First-principles data

SnGe2Te6 (C2/c) was studied in AM05, where its computed bandgap equals 0.5 eV.
GeSi₃ (P3m1) (at 4 gigapascals) was studied in B1WC, where its computed bandgap equals 1.0 eV.
Within HSEsol, V₂Nb₂CN₃ (P4mm) is found to have a computed bandgap of 0.0 eV.
Within hybrid DFT (HSE06), Al7PSb6 (I-4m2) is found to have a computed bandgap of 1.5 eV.
Within DSH, ScGaAl₂N₄ (Pm) (at 4 gigapascals) is found to have a computed bandgap of 4.9 eV.
HfZr₂SiO₈ (P4̄2m) was studied in hybrid DFT (HSE06), where its computed bandgap equals 5.5 eV.
LiAgZnIn (F4̄3m) (with the lattice vectors of PdAgZnIn) was studied in DFT (PBEsol), where its computed bandgap equals 0.0 eV.
Na5LiCl3Br3 (P1) was studied in WC, where its computed bandgap equals 4.4 eV.